Calculations on La3EuHf4O14 (R-3m) with r²SCAN yield a sizes of spin moments (with spin-orbit coupling, Eu) of 5.95 μB and a net spin moment (with spin-orbit coupling) of 5.98 μB per formula unit.
With r²SCAN, we obtain for BaPtSeO6 (P312) an electron density of states mass of 2.0 m_e, an effective density of conduction states at 300 K of 7.2e+19 per cm³, a distance to the next conduction band of 0.70 eV, a hole mass of 10 m_e, a hole density of states mass of 16 m_e and an effective density of valence states at 300 K of 1.7e+21 per cm³.
With r²SCAN, we obtain for Mg2MnTi3S8 (R-3m) a mean Bader charge (Mg) of 1.68 e, a mean Bader charge (Mn) of 1.32 e, a mean Bader charge (Ti) of 1.81 e and a mean Bader charge (S) of -1.26 e.
With r²SCAN, we obtain for Co3Pt2 (Fdd2) a states at Fermi level with spin-orbit coupling of 0.79 per eV per atom and a cohesive energy with spin-orbit coupling of 4.86 eV/atom.
Calculations on Mg14ZnIn (P4/mmm) with r²SCAN yield an electrons per atom (filled shells, Zn 3d) of 10, a band centre from the Fermi level (filled shells, Zn 3d) of -7.35 eV, an electrons per atom (filled shells, In 5s) of 1.7, a band centre from the Fermi level (filled shells, In 5s) of -5.77 eV, an electrons per atom (filled shells, In 5p) of 3.8 and a band centre from the Fermi level (filled shells, In 5p) of -2.71 eV.
With r2SCAN+rVV10, we obtain for Na2LiFeN2 (Ibam) a states at the Fermi level per eV per atom of its element (Fe 3d) of 0.61 and a states at the Fermi level per eV per atom of its element (N 2p) of 0.33.
Calculations on LaGdO2Cl2 (P4mm) with HSE yield a calculated band gap of 5.81 eV.
Calculations on La2MnGa10 (I4/mmm) with r²SCAN yield a states at the Fermi level of 0.28 per eV per atom.
Calculations on NdCoGe2 (Cmcm) with r²SCAN (remark: metallic, and in good metals electrons carry most of the heat) yield a bulk over shear modulus of 1.88, a longitudinal sound speed of 4.65 km/s, a transverse sound speed of 2.60 km/s, a mean sound speed of 2.89 km/s, a Debye temperature of 325 K and a minimum lattice thermal conductivity of 0.78 W/(m K).
With r2SCAN+U, we obtain for BaErMn2O5 (P4/nmm) a bulk over shear modulus of 1.80, a longitudinal sound speed of 5.73 km/s, a transverse sound speed of 3.24 km/s, a mean sound speed of 3.60 km/s, a Debye temperature of 457 K and a minimum lattice thermal conductivity of 1.2 W/(m K).
Calculations on Ca2Ir2Sn2B (C2/m) with r²SCAN yield a states at Fermi level with spin-orbit coupling of 0.30 per eV per atom.
Calculations on Ti2FePdCu2Al2 (P-4m2) with r²SCAN yield a quadrupole coupling size (Al) of 1.51 MHz and a highest NQR line (Al) of 0.443 MHz.